Simulation summary

1. bare a-HfO2 modified by 2:1 Cl-for-O replacement (0.8/nm²), recoil ejection of HfCl from the surface, 20.46 eV recoil along the outward surface normal applied to HfCl as a unit, bridging ligands included, 5 Hf-O and 1 Cl-Hf surface bonds, Hf 1.50 Å beneath the topmost atom, 1.19 nm² supercell, T = 0 K, single MD trajectory, fragment taken as the kicked atoms with any ligands carried along, less any that detached: r2SCAN molecular dynamics (remark: a learned potential made the glass) upward displacement of the departing fragment at t = 110.76 fs 3.52 Å, upward displacement of the departing fragment at t = 137.45 fs 4.03 Å, upward displacement of the departing fragment at t = 163.75 fs 4.51 Å, upward displacement of the departing fragment at t = 194.62 fs 5.01 Å, upward displacement of the departing fragment at t = 231.51 fs 5.50 Å, upward displacement of the departing fragment at t = 273.51 fs 6.01 Å
2. excess Au atom in non-crystalline Ti38B25N37, inserted into the largest voids, then relaxed, average over sites: PBEsol on r2SCAN geometries (remark: the same calculation in r2SCAN missed its lab check; a learned potential made the glass; single hops understate the barrier to diffusion) lowest single-hop migration barrier 1.30 eV, E_sol at the TS of the minimum-barrier hop (vs. bulk Au) 2.93 eV